DFT results

We ran PBE+D3(BJ) on monoclinic LiAg<sub>3</sub>Cl<sub>4</sub> [C2/m, #12] (remark: doubtful: the differences between the cells may be largely numerical noise or rounding) and found that its hole mass (harmonic mean over directions) is 1.000 m_e.

We ran PW91 on Cs2HfCl3I3 [R3m] and found that its hole mass (harmonic mean over directions) is 0.885 m_e.

When monoclinic ordered In<sub>0.25</sub>Ga<sub>0.75</sub>N [Pm, #6] (uniaxial ε_[010] = +2%, ε<sub>⊥</sub> = 0) is calculated with LDA, the hole mass (harmonic mean over directions) is 0.265 m_e.

We ran r2SCAN on matlockite-type SrFCl [P4/nmm, #129] ((001) plane strained biaxially by +1.2%) (remark: doubtful) and found that its hole mass (harmonic mean over directions) is 1.590 m_e.